| formula | space group | system | method | remark | specific surface energy [J/m²] |
|---|---|---|---|---|---|
| MnFe3O5(001) slab | Cmcm | - | r²SCAN+U+rVV10 | - | 1.3 |
| Sr15Co8SnNb8O48(010) slab | C2 | without spin polarization | r²SCAN+U | may be polar | 1.4 |
| Ba3PdSb2(102) slab | Pnma | - | r²SCAN+rVV10 | may be polar | 0.7 |
| K2B4O5(OH)4·H2O(001) slab | P-1 | - | DFT-r2SCAN | - | 0.3 |
| Zr2CuGa3(010) slab | Cm | - | r²SCAN+rVV10 | - | 2.0 |
| K3SbTe3(201) slab | P213 | - | r²SCAN+rVV10 | - | 0.3 |
| diyttrium carbide electride(10-17) slab | R-3m | - | r²SCAN+rVV10 | - | 1.1 |
| CsAs2Te4(01-1) slab | P1 | - | DFT-r2SCAN | - | 0.1 |
| PbSbO2I | Cmcm | (110) surface | r²SCAN+rVV10 | - | 0.4 |
| Sc7Ge2Te2(010) slab | Imm2 | - | DFT-r2SCAN | - | 0.8 |
| Ni2V4O9(0001) slab | P-3c1 | - | r²SCAN+rVV10 | - | 1.2 |
| rubidium magnesium chloride(11-20) slab | P63/mmc | - | r²SCAN+rVV10 | - | 0.3 |
| C49 titanium disilicide(130) slab | - | - | DFT-r2SCAN | - | 1.7 |
| TmIr2(100) slab | Fd-3m | - | DFT-r2SCAN | - | 2.2 |
| Ag2HgGeSe2S2 | Pmn21 | (230) surface | DFT-r2SCAN | perhaps lowered by a distortion | 0.2 |
| CaPt2AlSi(104) slab | P4/nmm | - | DFT-r2SCAN | - | 1.2 |